DFT results

Formula	System	Functional	Remark	¹⁷O quadrupolar coupling constant C_Q [MHz]
amorphous phase of InGaZnO4 (270 K/ps quench)	O atom (bonded to 1 In, 1 Ga and 1 Zn at 1.86 to 2.06 Å), defect-free, quenched sample 2	LAK on r2SCAN geometries	such values missed their lab check; a learned potential made the glass	3.47